First-principles data

Compound, Symmetry, System, Method, Remark, Result, lab value
TiMo3N4, P-6m2, at a (0001) biaxial strain of +1.5%, PBE, -, a-axis length 2.899 angstrom; lattice parameter c 11.24 angstrom, -
In6AlP3Sb4, Cm, "Zn substituting for In (site 4 of 6), 1 in 18", PBEsol, -, a-axis length 7.507 angstrom; lattice parameter b 4.329 angstrom; lattice parameter c 25.36 angstrom; average distance from the dopant site to its 4 nearest neighbors 2.517 angstrom; volumetric strain based on volume per atom -1.423 %, -
monoclinic sodium hydroxide, -, "chlorine on the oxygen site, 1 in every 8 substituted", PBEsol, doubtful: the cell's symmetry or starting geometry may have kept it from a lower structure, a-axis length 3.452 angstrom; lattice parameter b 3.391 angstrom; lattice parameter c 7.087 angstrom; average distance from the dopant site to its nearest neighbor 1.417 angstrom; volumetric strain based on volume per atom 28.18 %, -
α-lead(II) oxide, P4/nmm, at a (001) biaxial strain of -1.5%, rev-vdW-DF2, -, a-axis length 3.970 angstrom; lattice parameter c 5.163 angstrom, "unstrained PbO (tP4, P4/nmm): a = 3.97 Å"
ecandrewsite (zinc metatitanate), -, "bismuth on the titanium site, 1 in every 8 substituted", PBE, -, a-axis length 5.192 angstrom; lattice parameter c 14.14 angstrom; average distance from the dopant site to its 6 nearest neighbors 2.247 angstrom; volumetric strain based on volume per atom 3.321 %, -
3C-silicon carbide, -, "phosphorus on the silicon site, 1 in every 27 substituted", PBE, -, a-axis length 4.372 angstrom; average distance from the dopant site to its 4 nearest neighbors 1.835 angstrom; volumetric strain based on volume per atom -0.515 %, -
Ni4AgCuSb2, P4/mmm, -, PBEsol, -, a-axis length 4.169 angstrom; lattice parameter c 6.245 angstrom; calculated density 9.941 g/cc; ⟨dNN⟩ 2.573 angstrom; average bond length from Sb to its 8 closest atoms 2.606 angstrom, -
CoNi3Si8, Pmmm, "gallium on the silicon site (next to 4 Ni), 1 in every 16 substituted", PBEsol, -, a-axis length 3.787 angstrom; lattice parameter b 5.354 angstrom; lattice parameter c 7.605 angstrom; average distance from the dopant site to its 4 nearest neighbors 2.382 angstrom; volumetric strain based on volume per atom 0.455 %, -
GaAl3N2As2, R3m, "sulfur on the nitrogen site (next to 3 Al and 1 Ga), 1 in every 8 substituted", PBEsol, -, a-axis length 3.595 angstrom; lattice parameter c 35.85 angstrom; average distance from the dopant site to its 4 nearest neighbors 2.440 angstrom; volumetric strain based on volume per atom 5.464 %, -
AlAgCu2, P2/m, "gold on the silver site, 12.5% Au substitution", PBE, -, a-axis length 4.498 angstrom; lattice parameter b 2.899 angstrom; lattice parameter c 4.525 angstrom; average distance from the dopant site to its 12 nearest neighbors 2.729 angstrom; volumetric strain based on volume per atom -0.080 %, -
W2SSeTe2, P3m1, "phosphorus on the sulfur site, 1 in every 4 substituted", r2SCAN+rVV10, -, a-axis length 3.400 angstrom; lattice parameter c 13.45 angstrom; average distance from the dopant site to its 3 nearest neighbors 2.418 angstrom; volumetric strain based on volume per atom 0.043 %, -
ordered In0.5Ga0.5Sb, P1, "cadmium on the indium site (site 1 of 3), 1 in every 6 substituted", PBEsol, -, a-axis length 4.426 angstrom; lattice parameter b 7.753 angstrom; lattice parameter c 11.80 angstrom; average distance from the dopant site to its 4 nearest neighbors 2.754 angstrom; volumetric strain based on volume per atom -0.878 %, -